DFT results

With r²SCAN, we obtain for the V_Si–Ar complex in hexagonal Si3Ti5 in P6_3/mcm (Ar coordinated by 8 Ti) a net Bader charge of argon of -0.42 e and an Ar Bader volume of 17.0 Å^3.